crystal, case, theory, shortest bond from adsorbate In to surface Cl [Å]
"InMe3 adsorbed on Cu(100), with half a layer of Cl in fourfold hollows (c(2×2))", "coverage 0.99 per nm², intact", r²SCAN+rVV10, 3.00